Calculated properties

We ran r2SCAN+rVV10 on K3SrF5 in Cmc21 and found that its net magnetization is 0.00 μB per atom.

We ran r2SCAN+rVV10 on rhombohedral Ag2TlIO6 in R-3, No. 148 and found that its atomic volume is 12.8 Å3/atom.

When AlPO4 in Pnma is calculated with r2SCAN, the E_f is -2.79 eV/atom. When AlPO4 (phase not stated) is measured, the formation enthalpy is -1733.8 kJ/mol (single crystal, 298 K).

We ran r2SCAN+U on monoclinic CrScF5 in P21/m, No. 11 and found that its D_calc is 3.06 g cm⁻³ and its energy relative to competing phases is 25 meV per atom.

When trigonal Cr5VTa2Ti in P-3m1, No. 164 (compare: elements) is calculated with PBEsol, the GGA-PBEsol atomic volume is 13.48 Å3/atom and the E_form at the PBEsol level is -0.143 eV/atom.

When rhombohedral Hf4N3 in R3m, No. 160 is calculated with r2SCAN, the atomic volume is 13.2 Å3/atom.

When orthorhombic MoLuGe in Amm2, No. 38 is calculated with r2SCAN, the E_f is -0.40 eV/atom.

We ran r2SCAN on monoclinic Zn5La4P in P2/m, No. 10 (remark: the magnetic order is undecided) and found that its maximum local moment m_max is 0.11 Bohr magnetons, its saturation magnetization is 0.04 T and its abs(P(EF)) is 3 %.